{"compound": "Cs2Al2P2S (010) surface", "space_group": "C2/m", "system": "4.0 Å film", "method": "TASK", "ionization potential [eV]": 3.27}
{"compound": "YScCTe", "space_group": "P63mc", "system": "(11-20) surface, 3.7 Å film", "method": "DFT (r2SCAN)", "ionization potential [eV]": 4.43}
{"compound": "InGa5TeSe5", "space_group": "Cm", "system": "sheet, 2 layers", "method": "r2SCAN+rVV10", "remark": "doubtful", "ionization potential [eV]": 5.56}
{"compound": "Mg2CdZn2S5 (magnesium cadmium zinc sulfide)", "space_group": "I-4m2", "system": "(100) face, 3.9 Å film", "method": "AM05", "ionization potential [eV]": 5.88}
{"compound": "titanium disulfide", "space_group": "R3m", "system": "two-dimensional crystal, 3 layers", "method": "rev-vdW-DF2", "remark": "doubtful: the smearing may have much effect on the result", "ionization potential [eV]": 6.39}
{"compound": "InSiS3", "space_group": "P-31m", "system": "two-dimensional crystal, 3 layers", "method": "HSE12s", "ionization potential [eV]": 6.91}
{"compound": "BaIn2Te4 (barium indium telluride)", "space_group": "P4/nbm", "system": "(100) face, 12.7 Å film", "method": "DFT (r2SCAN)", "ionization potential [eV]": 5.68}
{"compound": "ordered Ga0.2Al0.8N (110) surface", "space_group": "I4/m", "system": "9.1 Å film", "method": "vdW-DF3-opt2", "ionization potential [eV]": 5.13}
{"compound": "hafnium oxide (100) surface", "space_group": "Pmn2_1", "system": "8.5 Å film", "method": "DFT-PBEsol", "ionization potential [eV]": 5.23}
{"compound": "Al5P4Sb", "space_group": "Cm", "system": "(010) surface, 7.9 Å film", "method": "hybrid DFT (HSE06)", "ionization potential [eV]": 5.97}
{"compound": "Ba2ThCu2S5 (barium thorium copper sulfide)", "space_group": "C2/m", "system": "(010) face, 8.1 Å film", "method": "DFT-PBEsol", "ionization potential [eV]": 3.95}
{"compound": "strontium lanthanum gallate (100) surface", "space_group": "I4mm", "system": "7.7 Å film", "method": "DFT (r2SCAN)", "ionization potential [eV]": 4.77}